Calculated properties

a-Si$_{3}$N$_{4}$ slab terminated by NH$_{2}$ (4.3 nm⁻²) and NH (4.3 nm⁻²), reaction NH2* + Hthd → thd* + NH3 (Hthd = 2,2,6,6-tetramethyl-3,5-heptanedione (enol)), 2.33 nm² surface unit cell, gas-phase pressure of 10 Pa
functional: transition-state theory on r²SCAN+rVV10
remark: this method missed its lab check on sticking probabilities; a higher saddle may lie on the way; an upper limit; its edge-sharing tetrahedra may be unusually reactive; one patch of a glass that a learned potential made; the slab has a lower form
log10 of the site-normalized net reaction rate in s⁻¹ at 150 °C, with competing channels neglected: -5.8
log10 of the site-normalized net reaction rate in s⁻¹ at 250 °C, with competing channels neglected: -5.1
log10 of the site-normalized net reaction rate in s⁻¹ at 350 °C, with competing channels neglected: -4.7
log10 of the site-normalized net reaction rate in s⁻¹ at 450 °C, with competing channels neglected: -4.3

bare Cu(111) versus amorphous SiO2 with 4.1 OH per nm², initial uptake of trimethylaluminium with no inhibitor, precursor at 10 Pa
functional: transition-state theory on r²SCAN+rVV10 (no better than guessing on published processes)
remark: this method missed its lab check on sticking probabilities; first steps on ideal surfaces, not a film's selectivity; one patch of a glass that a learned potential made; the limits are for a further step that takes 1 s or no time; the slab has a lower form; this approach missed its lab check on selectivity; uptake on Cu(111) may be too high
lower limit of log10 r$_{uptake}$(Cu(111)) − log10 r$_{uptake}$(SiO$_{2}$) at 150 °C: -2.6
lower limit of log10 r$_{uptake}$(Cu(111)) − log10 r$_{uptake}$(SiO$_{2}$) at 250 °C: -3.0
lower limit of log10 r$_{uptake}$(Cu(111)) − log10 r$_{uptake}$(SiO$_{2}$) at 350 °C: -3.2
upper limit of log10(R_Cu(111)/R_SiO$_{2}$) for uptake at 150 °C: 0.0
upper limit of log10(R_Cu(111)/R_SiO$_{2}$) for uptake at 250 °C: 0.0
upper limit of log10(R_Cu(111)/R_SiO$_{2}$) for uptake at 350 °C: 0.0

bare Ru(0001) slab, reaction MoCl5 → MoCl4* + Cl* at a full inhibitor layer of pyridine (bound by pyridine → pyridine*; 2.5 per nm²), less one molecule per cell,, 1.57 nm² surface unit cell, gas-phase pressure of 10 Pa
functional: transition-state theory on r²SCAN+rVV10
remark: not checked against measurements; with estimated vibrations
activation energy for reaction out of the adsorbed state from the Arrhenius equation at 400 °C: 0.16 eV
log₁₀ of the Arrhenius prefactor for the surface reaction starting from the adsorbed state, in s⁻¹, at 400 °C: 13.2
log10(k/s⁻¹) from the adsorbed state at 400 °C: 12.0
lg(k$_{rev}$/s⁻¹), T = 400 °C: 9.1
lg(r$_{f}$ / s⁻¹) per site, reverse reaction excluded, T = 400 °C: 4.1

gas-phase dissociation BCl2(OiPr)⁻ → BCl(OiPr)⁻ (as loosely held pieces) + Cl
functional: ωB97M-V//ωB97X-D3(BJ)
remark: not checked against measurements; the ion is at best metastable; a dipole-bound anion wouldn't show in this basis
ΔE$_{diss}$(0 K): 3.53 eV